When an In atom (bonded to 6 O; to 5 O without the defect; 3.43 Å from the defect) at interstitial H (charge -1; as H on metal; nearest metals Zn at 1.6 Å, In at 1.9 Å, In at 2.8 Å, Ga at 3.1 Å and In at 3.4 Å) in amorphous In-Ga-Zn-O (In:Ga:Zn = 3:2:1) is calculated with DFT (r2SCAN) (remark: not checked against measurements; a learned potential made the glass; usually not the lowest form at this charge; includes a lasting rearrangement of the glass; without the cell's charged background, about 0.2 eV higher per unit of positive charge; with the core hole its sign may differ), the initial-state In 1s core-level binding energy shift relative to the In average in the defect-free film is 0.19 eV and the initial-state In 1s core-level shift (CLS) from the same atom's binding energy in the pristine structure is 0.00 eV.

When the short-circuited TiN(111)/Pca2_1-Hf0.5Zr0.5O2(001)/TiN(111) heterostructure with each electrode terminated by its Ti plane (8 cation planes thick, ordered alloy, rock-salt TiN strained to fit the film, abrupt single-domain model, polarization counted from cubic fluorite, polarized from bottom to top, with one added H atom between cation planes 4 and 5 from the bottom, one per 79 Å², neutral cell, planes counted from the interface that the polarization points away from) is calculated with r2SCAN+rVV10 (remark: not checked against measurements; the film became distorted at an interface), the mean Bader charge per cation in cation plane 1 is 2.16 e, the mean Bader charge per cation in cation plane 2 is 2.67 e, the mean Bader charge per cation in cation plane 3 is 2.67 e, the mean Bader charge per cation in cation plane 4 is 2.67 e, the mean Bader charge per cation in cation plane 5 is 2.66 e and the mean Bader charge per cation in cation plane 6 is 2.61 e.

We ran PBEsol ΔSCF on r2SCAN+rVV10 geometries on an N atom (in H3N2; bonded to 2 H and N, and to Ga of the surface) of the adsorbed product of the step N2H4 → NHNH2* + H* (N2H4 dissociates at a bond to H) on clean GaAs(110) surface (areal coverage of 0.74 per square nanometer) (remark: not checked against measurements; the product may have lower forms) and found that its N 1s BE shift (reference: N attached to N and 2 H in N2H4 vapor) is -0.73 eV.

When the reaction SiH3N(CH3)2* → N(CH3)2* + SiH3* on Si-terminated CoSi2(111) precovered with 3.4 (EtCp) per nm² (supercell area of 1.49 nm²) is calculated with rev-vdW-DF2 (remark: this method missed its lab check on clean surfaces' barriers; the layer has a lower arrangement that the search missed), the forward barrier E_a,fwd, referenced to the adsorbed reactant is 1.51 eV and the transition-state energy relative to the gas-phase reactant is 1.12 eV.

We ran PBEsol ΔSCF on HSE06 geometries on an added Br atom (bonded to 1 Si at 2.23 Å; 1.5 Å into the amorphous SiO2 from the Si0.75Ge0.25/SiO2 interface at the channel's lower face) at a Si dangling bond (backed by two Ge and one O) with added Br (charge 0; 0.6 Å into the amorphous SiO2 from the Si0.75Ge0.25/SiO2 interface at the channel's lower face) in a stack of HfO2/SiO2 on (001) Si0.75Ge0.25 coherently strained to silicon (remark: atoms' shifts narrowly missed their lab check; one small model of the interface; the alloy is an ordered stand-in) and found that its bromine 3d5/2 core-electron binding energy (ref. Si0.75Ge0.25 VBM, single-line experimental calibration) is 69.51 eV.

When an iron-for-magnesium substitution in MgO (magnesium monoxide) in Fm-3m (charge +1, spin 5/2, about Oh symmetry, nucleus: O with 1 Fe at 2.05 Å and 5 Mg at 2.12 to 2.18 Å, 2.05 Å from the atom with the most spin, mean of 6 alike) is calculated with DD-PBE0 on HSE06 geometries, the ¹⁷O isotropic hyperfine coupling constant is -10.1 MHz, the ¹⁷O dipolar hyperfine coupling T (A∥ = a_iso + 2T) is -2.54 MHz, the ¹⁷O nuclear quadrupole coupling e²Qq/h is -1.61 MHz and the Voronoi atomic spin population ρ is 0.105 electrons.

We ran DFT (r2SCAN) on a pair made of a hydrogen interstitial and a beryllium-for-gallium substitution in beta-gallium sesquioxide (ground-state configuration in each charge state) (remark: not checked against measurements) and found that its relaxation volume for q = +1, E_F at the VBM is -4.7 Å³ and its charge-state +1 relaxation volume, Fermi level pinned to the conduction band edge is 2.5 Å³.

We ran PBE0-D3(BJ)/SMD//B3LYP-D4 on the aqueous oxidation of the Si-H bond of Si(OSiH3)(SiH3)2-H (a cluster model of silicon's native oxide) by peracetic acid with HF (3 further explicit waters, etchant at 1 mol/L, its parts already together, multistep oxidation) (remark: this method missed its lab check) and found that its ΔG‡ at 25 °C (maximum rise in G from the reactants or any prior minimum) is 93.5 kJ/mol and its log10 of the per-bond transition state theory rate in s⁻¹ at 25 °C with 1 M preformed etchant complex is -3.6.

We ran r2SCAN on r2SCAN+rVV10 geometries on a surface Hf atom (bonded to 5 O, and to O of the adsorbate; 1.9 Å below the adsorbate-free surface's top heavy atom) beside reacted MeOH (split into CH3O (on Hf) and H (on O)) on clean amorphous HfO2 surface (areal coverage of 0.84 per square nanometer) (remark: one small patch, and a learned potential made the glass; other products may be lower) and found that its ground-state partial charge on Hf from Bader analysis is 2.59 e and its Bader charge on Hf in the core-hole state, including the charge of the hole is 2.74 e.

We ran r2SCAN+rVV10 on the etch reaction SrF2(s) + Hdmae(g) → SrF(dmae)(g) + HF(g) (dmae = 2-dimethylaminoethoxide) of SrF2 in its bulk form in Fm-3m and found that its overall ΔE per removed atom is 4.91 eV.

We ran harmonic transition-state theory on r2SCAN+rVV10//rev-vdW-DF2 on the reaction Ru(Me-amd)2(CO)2* → Ru(Me-amd)2(CO)* + CO* on Ru(10-15) precovered with 10.6 B per nm² (1.69 nm² cell, Me-amd: N,N'-dimethylacetamidinate) (remark: the same calculation in rev-vdW-DF2 missed its lab check on clean surfaces' barriers; the barrier may be far too high, as the path may not begin at the reactant's lowest pose; the saddle has no imaginary mode on a rigid slab; the surface itself rearranges; the search may have missed a lower arrangement of the layer; may be too fast, as any rise to the separated fragments isn't counted) and found that its base-10 logarithm of the reactive sticking coefficient at 300 °C is 0.0.

We ran DFT (r2SCAN) on S on Ge's site next to interstitial F in diamond-cubic Ge in Fd-3m (at the measured lattice, charge -1, atom: Ge with 1 F at 1.85 Å and 3 Ge at 2.42 to 2.47 Å, 1.8 Å from the defect) and found that its ground-state q_Bader(Ge) is 0.53 e and its defect-induced change in the Bader charge on germanium is 0.53 e.

We ran ωB97M-V//ωB97X-D3(BJ) on the reactant complex of the gas-phase oxidative addition Ir(Me-amd)(CO)2 + CH3CH2I → Ir(Me-amd)(C2H5)I(CO)2 (singlet; Me-amd: N,N'-dimethylacetamidinate) (remark: not checked against measurements) and found that its ΔH_298 with respect to the isolated reactants is -28.3 kJ/mol.

When a Sb atom (in C3H9ClSbSiTe; bonded to Cl and Te, and to O of the surface) of the adsorbed product of the step O-SbCl2* + Te(SiMe3)2 → O-SbCl(Te(SiMe3))* + SiMe3Cl (earlier: SbCl3 binds at O-H and loses Cl as HCl) on (101)-oriented α-cristobalite SiO2 with a single-silanol surface concentration of 4.9 × 10¹⁴ cm⁻² (areal coverage of 0.61 per square nanometer) is calculated with r2SCAN ΔSCF on r2SCAN+rVV10 geometries (remark: its lab check passed, but had no case like this; its calibration, in a metal, may not carry over; the product may have lower forms; less sure, as electrons probably drifted into a level that the hole pulls down), the binding energy E_b of the antimony 3d5/2 level with respect to the vacuum level of the surface without adsorbates (calibrated to one measured line) is 535.75 eV.

We ran r2SCAN with HSE06 band edges on a silver-for-titanium substitution in rhombohedral barium metatitanate in R3m (under the most favourable growth conditions for the dopant, Δμ_Ag = 0 eV and Δμ_Ti = -8.9 eV relative to the elemental phases) (remark: not checked against measurements) and found that its defect formation energy at the valence band maximum (q = +1) is 1.64 eV, its defect formation energy at the valence band maximum (q = 0) is 2.65 eV, its defect formation energy at the valence band maximum (q = -1) is 3.72 eV, its defect formation energy at the valence band maximum (q = -2) is 5.39 eV, its defect formation energy at the valence band maximum (q = -3) is 7.56 eV and its formation energy (E_F = E_g/2) is 1.43 eV.

We ran DFT (r2SCAN) on an In atom (bonded to 6 O; 3.82 Å from the defect) at an O vacancy holding one H (charge +1; as H on metal; the missing O was bonded to 1 In, 1 Ga and 1 Zn; nearest metals Ga at 1.8 Å, Zn at 2.0 Å, In at 2.2 Å, In at 3.3 Å and In at 3.7 Å) in amorphous In-Ga-Zn-O (In:Ga:Zn = 10:1:1) (remark: not checked against measurements; a learned potential made the glass; the structure isn't a minimum in HSE06; without the cell's charged background, about 0.2 eV higher per unit of positive charge; with the core hole its sign may differ) and found that its initial-state In 1s core-level binding energy shift relative to the In average in the defect-free film is 0.76 eV and its initial-state In 1s core-level shift (CLS) from the same atom's binding energy in the pristine structure is 0.05 eV.

We ran rev-vdW-DF2 on an ordered monolayer of the amine C10H6F17N (R-NH2 → RNH2*, R = 1H,1H,2H,2H-perfluorodecyl) on bare (111)-oriented rhodium surface (2-molecule cell, 3.22 molecules/nm²) (remark: not checked against measurements) and found that its per-molecule reaction energy ΔE_r (from the uncoated surface and gaseous reactant, ΔE_r < 0 favorable) is -1.80 eV, its reaction energy per unit area relative to the uncoated surface and gas-phase molecules (negative = favorable) is -5.8 eV/nm² and its bare-substrate work function is 5.45 eV.

We ran HISS on interstitial O near the interface of monoclinic ZrO2(001) on amorphous SiO2 (3.6 Å into the monoclinic ZrO2 from interface 1, bonded to 1 O + 3 Zr at charge +2, bonded to 3 Zr at charge -2) (remark: one site in one model; a metastable level in HSE06; its depth differs with its charge; the same calculation in HSE06 missed its lab check) and found that its Fermi level above the monoclinic ZrO2 VBM at which charge states +2 and +1 have equal formation energy is 2.57 eV.

When the etch step *ZrBr + HBr(g) → *ZrBr-Br + H (on 1 O), where Br is shared with Zr (HBr splitting its H-Br bond; once the site has reacted with 1 HBr) on clean m-ZrO2(-111) (1.33 nm² supercell) is calculated with RPBE//r2SCAN+rVV10 (remark: not checked against measurements; other bonds change too; the product isn't quite the equation's), the reaction energy from the separated reactants to the product is -0.40 eV.

We ran r2SCAN on r2SCAN+rVV10 geometries on a surface Si atom (bonded to 2 Si and 4 Ti, and to C of the adsorbate; 0.1 Å above the adsorbate-free surface's top heavy atom; one of 2 alike) beside intact adsorbed C2H2 on pristine C54 TiSi2(001) (areal coverage of 0.64 per square nanometer) (remark: the thin slab distorts; the surface is metastable, as it has a lower form) and found that its ground-state partial charge on Si from Bader analysis is 0.25 e and its Bader charge on Si in the core-hole state, including the charge of the hole is -0.37 e.

We ran r2SCAN on HSE06 geometries on a rhodium-for-tin substitution in tetragonal rutile tin(IV) oxide (charge 0, spin 1/2, about D2h symmetry, nucleus: Sn with 6 O at 2.06 to 2.07 Å, 3.18 Å from the atom with the most spin, mean of 2 alike) and found that its Voronoi atomic spin population ρ is -0.001 electrons.

We ran DFT (r2SCAN) on a Ru atom (bonded to 9 Ru at 2.56 to 2.73 Å and 1 Al at 2.60 Å; in the electrode's outer plane) in a stack of a-Al2O3 between ruthenium (0001) contacts (remark: one small model of the interface; the stack has a lower, rebuilt form) and found that its Bader partial charge q of ruthenium (ground state) is -0.58 e.

We ran B3LYP-D4/C-PCM with no outer waters on [Ba(H2SiO4)(H2O)8] in water (distorted capped square antiprismatic, singlet, ligand bound by 1 O, protonated at O ×2; ligand, in any protonation state: silicate) and found that its maximum harmonic vibrational wavenumber is 3851 cm^-1.

We ran HSE06 on r2SCAN geometries on an In atom (neighbours O at 2.00, 2.11, 2.13, 2.30 and 2.36 Å; nearest metal Ga at 3.03 Å; 2.39 Å from the defect) at an O vacancy (charge +2; the missing O was bonded to 2 In and 2 Ga; nearest metals Ga at 2.2 Å, In at 2.4 Å, In at 2.5 Å, Ga at 3.0 Å and Ga at 3.3 Å) in amorphous In-Ga-Zn-O (In:Ga:Zn = 2:3:1) (remark: such values missed their lab check, which had only other elements; a learned potential made the glass) and found that its ¹¹⁵In C_Q is 223 MHz and its EFG asymmetry parameter η is 0.55.